1. alpha-Al₂O₃, P-for-Al substitution (PAl), charge state -1, total spin 1/2, approximate point group C3: DFT-HSE06 net unpaired spin on all aluminum atoms combined 0.02 electrons, net unpaired spin on all oxygen atoms combined 0.30 electrons, net unpaired spin on all phosphorus atoms combined 0.68 electrons